DFT results

When InSe3 (P1) is calculated with DFT-LDA, the average volume per atom is 27.0 Å³/atom. When CaPtBr6 (R-3) is calculated with HSE06 hybrid DFT, the lowest zone-center optical phonon frequency (negative if imaginary) is 61.05 cm⁻¹. We ran r2SCAN meta-GGA on Al2BPAs2 (P3m1) and found that its CBM effective mass is 0.17 m0. We ran DFT (PBEsol) on Mo2IrSi3 (P4/mmm) and found that its elastic modulus C33 is 359.6 GPa, its elastic modulus C44 is 68.81 GPa, its Poisson's ratio (Voigt–Reuss–Hill average) is 0.381, its longitudinal wave velocity of the polycrystalline aggregate is 5.833 km s⁻¹, its transverse wave speed c_T in a polycrystalline solid is 2.558 km s⁻¹ and its Debye temperature (elastic) is 361.8 K. When SrNiAuAg (R3m) is calculated with OFR2, the density of states N(E) averaged over approximately E_F ± 0.2 eV is 0.517 states/eV per atom and the average band velocity magnitude at E_F is 5.298 10⁵ m/s. We ran HISS on ZrTaSn (P4/nmm) and found that its density of states N(E) averaged over approximately E_F ± 0.2 eV is 0.349 states/eV per atom. We ran MS-B86bl on PdAuSn4 (P4/mmm) and found that its average volume per atom is 23.8 Å³/atom. When Mg6GeO8 (Fm-3m) is calculated with HSE06 hybrid DFT, the calculated E_gap is 6.19 eV.